DFT results

1. SiH3N(CH3)2 at Si-terminated WSi2(112) (tetragonal polymorph) precovered by 4.0 N(CH3)2 per nm², 1.24 nm² cell: rev-vdW-DF2 C-N bond length within the adsorbate 1.45 Å, N-Si bond length within the adsorbate 1.72 Å, longest Si-H bond length within the adsorbate 1.51 Å